DFT (r2SCAN) predicts that tetragonal Mg2 N2 Zn1 (space group I4/mmm) has an enthalpy of formation of -0.62 eV/atom.
DFT (r2SCAN) gives hexagonal B8 Hf3 Mg1 (space group P6/mmm) an enthalpy of formation of -0.83 eV/atom.
DFT (r2SCAN) predicts that cubic Rh1 Sb1 Se1 (space group P213) has an enthalpy of formation of -0.63 eV/atom.
As measured, B2 O4 Pb1 (phase not stated) has a formation enthalpy of -1550 kJ/mol. DFT (r2SCAN) gives rhombohedral B2 O4 Pb1 (space group R3c) an enthalpy of formation of -2.23 eV/atom.